Simulation summary

Calculations on interstitial O2 in a-InGaZnO with In:Ga:Zn = 1:3:2 (at the edge of a void, where it stays an S = 1 O2 molecule at net charge 0, neither O attached to a metal atom) with HSE06 (relaxed in HSE06) (remark: a learned potential made the glass; not checked against measurements, and a related check on crystals missed; one site in one model) yield an effective correlation energy U of -0.51 eV.
Calculations on an N vacancy near the interface of SiO2 on GaN(1-100) (0.6 Å into the GaN from interface 2, at a site bonded to 3 Ga + 1 Si) with HISS (remark: one site in one model; the defect moves or rebonds away from this site; includes a wider rearrangement of the stack; not converged with the cell's size; the same calculation in HSE06 missed its lab check) yield an effective correlation energy U (charge +2) of -0.80 eV and an effective correlation energy U (charge +1) of 2.37 eV.
Calculations on the nitrogen-on-oxygen substitutional defect in amorphous indium-gallium-zinc oxide (In:Ga:Zn molar ratio of 3:2:1) (first shell of the O site before the defect is introduced: Ga at 1.84 Å, In at 2.08 and 2.11 Å) with DD-PBE0 (remark: a learned potential made the glass; not checked against measurements, and a related check on crystals missed; a single hole may be bound too weakly; one site in one model) yield an effective correlation energy U of 0.36 eV.
With DD-PBE0, we obtain for the nitrogen-on-oxygen substitutional defect in amorphous indium-gallium-zinc oxide (In:Ga:Zn molar ratio of 1:4:1) (O site, originally CN = 3 with r(O–Ga) = 1.80, 1.81, 2.03 Å) (remark: a learned potential made the glass; not checked against measurements, and a related check on crystals missed; a single hole may be bound too weakly; one site in one model; includes a lasting rearrangement of the glass) an effective correlation energy U of 0.13 eV.